PBEsol on HSE06 geometries predicts that the Ir(Ga) defect in alpha-gallium nitride (charge +1, spin 1/2, about Cs symmetry, nucleus: Ir with 4 N at 1.97 to 2.00 Å, part of the defect and with the most spin) has a spin-up minus spin-down electron count in the atom's Voronoi cell of 0.506 electrons.
HSE06 gives the Cl(O)–F(O) pair in m-zirconia (charge -1, spin 1/2, on the O site with 3 Zr at a mean 2.09 Å and the O site with 3 Zr at a mean 2.09 Å, about C1 symmetry, nucleus: Zr with 6 O at 2.09 to 2.37 Å and 1 Cl at 2.49 Å, with the most spin) (remark: this charge is never the stable one) a spin-up minus spin-down electron count in the atom's Voronoi cell of 0.330 electrons, a site-projected net spin of s character (PAW sphere) of 0.027 electrons, a N_p↑ − N_p↓ in the atom's PAW sphere of 0.001 electrons and a N_d↑ − N_d↓ in the atom's PAW sphere of 0.241 electrons.